InO4ScZn [R3m, no. 160], uniaxial strain ε = -2% along [11-20] by PBEsol => hole effective mass (harmonic mean over directions) 1.706 m_e